When Ac2CoSnO6 (C2/m) is calculated with r2SCAN (remark: not the ground state), the largest single-site spin moment (m_max) is 2.629 μ_B.
We ran r2SCAN on the (11-20) surface of BaPt3 (R-3m) (9.1 Å film) and found that its E_vac − EF is 3.78 eV.